Q: What does r²SCAN give for rhombohedral Ca2S4TeZn3 (space group R3m, rhombohedral)?
A: The density is 3.493 g/cm³, the mean distance to the nearest neighbour is 2.467 Å, the lattice constant a is 4.062 Å, the lattice constant c is 53.11 Å and the mean distance from the Ca site to its first shell of neighbours is 2.764 Å.

Q: What does HSE give for Sr2LaNbO6 (space group C2/m)?
A: The transverse speed of sound in a polycrystal is 2.986 km/s and the elastic Debye temperature is 403.8 K.